Calculated properties

r2SCAN+rVV10 with HSE06 band edges predicts that a monoclinic BiS2(110)/hexagonal MoS2(0001) heterostructure has a VBO (BiS2 relative to MoS2) of 0.343 eV and a CBO (BiS2 relative to MoS2) of 0.323 eV.